formula; system; functional; remark; length of the shortest hafnium–oxygen bond [Å]; longest Hf-O bond distance [Å]; d(Hf–N) [Å]; interatomic distance of the Hf-O bond (substrate to adsorbate) [Å]
aminated monoclinic HfO2(001), with 3.8 bridging NH2 and 3.8 bridging OH per nm²; "surface Hf atom (bonded to 5 O and N, and to O of the adsorbate; 1.2 Å below the adsorbate-free surface's top heavy atom) beside intact adsorbed MeOH, coverage 0.95 per nm²"; r2SCAN+rVV10; the surface is metastable, as it has a lower form; 1.99; 2.23; 2.21; 2.39